Computed values

With RPBE ΔSCF on r2SCAN+rVV10 geometries, we obtain for a surface Ru atom (bonded to H and 9 Ru; level with the adsorbate-free surface's top heavy atom) beside the adsorbed product of the step Ru(EtCp)2 → Ru(EtCp)* + EtCp* on bare Ru(0001) (coverage 0.99 per nm²) (remark: its lab check passed, but had no case like this; the product may have lower forms) a BE(Ru 3d5/2) relative to the Fermi edge with single-line experimental calibration of 279.76 eV and an E$_{B}$(Ru 3d5/2) − E$_{B}$(substrate Ru 3d5/2) of -0.24 eV.